Simulation summary

- orthorhombic TiSi₂ (No. 70), C54 structure, axes b < a < c, in compression along [010], other stresses relaxed: r2SCAN min. phonon freq. (8% compressive strain, small-supercell q-points, excl. Γ acoustic modes, imaginary if < 0) 4.22 THz, min. phonon freq. (12% compressive strain, small-supercell q-points, excl. Γ acoustic modes, imaginary if < 0) 3.18 THz